Crystal & Space group & Case & Method & Remark & Result \\
\hline
YPd3AuB & P-31m & neutral interstitial B, 36 atoms/cell & HISS & - & DOS near EF (about ±0.4 eV) 0.287 states/eV per atom \\
Cu2GeS3 & Imm2 & - & GAM & - & DOS near EF (about ±0.4 eV) 0.103 states/eV per atom \\
MgPdGa & Pnma & - & DFT-LDA & - & DOS near EF (about ±0.4 eV) 0.311 states/eV per atom \\
LiRhGa2 & Fm-3m & Pd substituting for Rh, 1 in 8 & r²SCAN+rVV10 & - & DOS near EF (about ±0.4 eV) 0.345 states/eV per atom \\
Ta3Nb2TiC6 & P-1 & neutral antisite Ti on the Ta sublattice (site 2 of 2), 24 atoms/cell & r2SCAN meta-GGA & - & DOS near EF (about ±0.4 eV) 0.326 states/eV per atom \\
B2 WMo & - & neutral Mo vacancy, 32 atoms/cell & r2SCAN meta-GGA & - & DOS near EF (about ±0.4 eV) 0.472 states/eV per atom \\
TiNb3C2N2 & I4/mmm & Hf substituting for Nb (next to 2 C and 4 N), substituted fraction x = 1/12 & MS0 & - & DOS near EF (about ±0.4 eV) 0.383 states/eV per atom \\
Co6Ga5Ge & Cmmm & neutral Ga vacancy (site 1 of 3), 36 atoms/cell & r²SCAN+rVV10 & doubtful & DOS near EF (about ±0.4 eV) 0.461 states/eV per atom; DOS spin polarization near EF 16.93 %; M_tot per cell 5.654 μ_B; largest atomic spin magnetic moment 0.962 μ_B \\
Y6Sb5Se & C2/m & - & SOGGA11 & - & DOS near EF (about ±0.4 eV) 0.220 states/eV per atom \\
MgRh2PdB & P2/m & - & HSE06 hybrid DFT & - & DOS near EF (about ±0.4 eV) 0.607 states/eV per atom \\
Mg2Nb16C9 & C2/m & middle pair & r²SCAN+rVV10 & - & DOS near EF (about ±0.4 eV) 0.487 states/eV per atom; pair interaction energy (negative = attractive) -0.191 eV \\
YCu2Zn & Pnma & neutral Cu vacancy (9-fold site), 32 atoms/cell & DFT (PBEsol) & - & DOS near EF (about ±0.4 eV) 0.541 states/eV per atom \\
4Ha-NbSe2 & - & O substituting for Se (site 3 of 4), substituted fraction x = 1/24 & GFN1-xTB (tight binding) & doubtful: it relaxed to a cell whose proportions differ from the given one's by over 8% & DOS near EF (about ±0.4 eV) 1.102 states/eV per atom \\
RhNiP & P4/nmm & Cu substituting for Ni, substituted fraction x = 1/8 & DFT (PBEsol) & doubtful & DOS near EF (about ±0.4 eV) 0.236 states/eV per atom \\
Pt4Cu & C2/m & Cd substituting for Cu, substituted fraction x = 1/6 & HSE06 hybrid DFT & doubtful: the average over energy may be far from the value at the Fermi level itself, and can even change the other way & DOS near EF (about ±0.4 eV) 0.643 states/eV per atom \\
HfTi4S4Se6 & P3m1 & Sb substituting for Ti (site 2 of 4), Sb doping level: 25% & WC & - & DOS near EF (about ±0.4 eV) 0.390 states/eV per atom \\
Sc3In7 & P-1 & Hf substituting for Sc (next to 10 In and 2 Sc), 1 in 9 & TM & - & DOS near EF (about ±0.4 eV) 0.505 states/eV per atom \\
HfNi2Si2 & I4/mmm & - & r²SCAN+SOC & - & DOS near EF (about ±0.4 eV) 0.527 states/eV per atom \\
Mn4Co5Ga & P4/mmm & - & r²SCAN+rVV10 & - & DOS near EF (about ±0.4 eV) 0.742 states/eV per atom; DOS spin polarization near EF 49.13 %; largest atomic spin magnetic moment 3.117 μ_B \\
ScZr2InN & P4/mmm & neutral Zr vacancy, 30 atoms/cell & r²SCAN+rVV10 & - & DOS near EF (about ±0.4 eV) 0.532 states/eV per atom \\
Y3SeS2 & P-3m1 & neutral interstitial S, 24 atoms/cell & MS-B86bl & - & DOS near EF (about ±0.4 eV) 0.408 states/eV per atom \\
Mg3Ag2Ga9 & Immm & Li substituting for Ag, Li doping level: 16.7% & SG4 & - & DOS near EF (about ±0.4 eV) 0.305 states/eV per atom \\
Ti6Ga2P & P-62m & Al substituting for Ga, substituted fraction x = 1/6 & optB86b-vdW & - & DOS near EF (about ±0.4 eV) 1.007 states/eV per atom \\
PtPd3In4 & R3 & neutral antisite Pd on the In sublattice (next to 6 In, 6 Pd and 1 Pt), 32 atoms/cell & DFT (PBEsol) & - & DOS near EF (about ±0.4 eV) 0.395 states/eV per atom \\